First-principles data

Q: What does HLE17 give for perovskite potassium zinc trifluoride (Pm-3m)?
A: The calculated electronic band gap is 6.3 eV.

Task: estimate the r2SCAN result for strontium titanium niobium oxide (Sr2TiNbO6) (I4/m).
Answer: calculated electronic band gap 0.0 eV